DFT results

| compound | case | theory | remark | energy barrier from the adsorbed reactants to the transition state [eV] | energy of the transition state with respect to the infinitely separated reactants [eV] | reverse activation energy relative to the adsorbed products [eV] |
|---|---|---|---|---|---|---|
| low-cristobalite SiO₂(101) carrying 4.9 single silanol (≡Si–OH) sites per nm² | etch step (*CH2)SiF3 + H2O(g) → *CH3 + SiF3(OH)(g) (H2O breaking the last Si-C back bond), 1.63 nm² cell | HSE06-D3(BJ)//r2SCAN+rVV10 | r2SCAN+rVV10 missed its lab check on barriers | 2.08 | 1.51 | 2.77 |